DFT results

| crystal | system | functional | remark | per-cell infrared absorption intensity summed over x and y in the surface plane [km/mol] |
|---|---|---|---|---|
| OH-terminated α-cristobalite SiO2(101) with 4.9 single Si-OH groups per nm² | band of the Si-O stretch of OH bonded to Si (mixed with the motion of the slab's own bonds; bend of OH bonded to Si; 6 modes per cell) at the reacting site after the step O-SiMe3* + WF6 → O-WF5* + SiMe3F (earlier: SiMe3(NMe2) binds at O-H and loses NMe2 as HNMe2), 1.6 nm² cell | DFT-PBEsol | not checked against measurements; the product may have lower forms; rough, from few k-points | 370 |